crystal, space group, theory, result
Li5CuFeCl8, Immm, r2SCAN+U, highest magnetic moment on any atom 3.60 Bohr magnetons; magnetic polarization J 0.00 T; FM stabilisation energy against the most favourable competing order -11 meV per magnetic atom
rhombohedral LiMnCrCl6, R3, r2SCAN meta-GGA, formation energy from the elements -1.65 eV atom⁻¹
tetragonal Ni2TiO4, I4/mmm, r2SCAN+U, formation energy from the elements -2.01 eV atom⁻¹
orthorhombic EuCu2, Imma, r2SCAN meta-GGA, calculated density 8.09 g/cm³; E_hull (compound itself excluded from the hull) 2 meV/atom; cohesive energy Ec 3.43 eV atom⁻¹; electronic density of states at the Fermi level N(EF) 0.52 per eV per atom
rhombohedral VCrC2, R-3m, r2SCAN meta-GGA, total magnetic moment per atom 0.00 Bohr magnetons per atom
monoclinic K2MnF5, C2/m, r2SCAN+U, highest magnetic moment on any atom 3.27 Bohr magnetons; magnetic polarization J 0.00 T; FM stabilisation energy against the most favourable competing order -33 meV per magnetic atom
rhombohedral LuCd2TaO6, R3, DD-r2SCANH with spin-orbit coupling, "smallest vertical gap relative to the band gap Eg, both from DD-r2SCANH 0.17 eV"
hexagonal LiF, P6422, HSE06 hybrid DFT, total magnetic moment per atom 0.00 Bohr magnetons per atom